Calculated properties

| crystal | symmetry | method | result |
|---|---|---|---|
| BaPbF₄ | I4₁/amd | r²SCAN | ΔHf -3.37 eV per atom |
| NiC₆BiTe | P3m1 | the learned potential PET-OMATPES, at its own relaxed structure and not DFT's | MLIP-relaxed volume 16.83 Å^3/atom; formation energy from a machine learning potential at its own optimized geometries 0.008 eV per atom; ML-potential decomposition energy (negative if stable, all structures relaxed with the same potential) 66 meV per atom |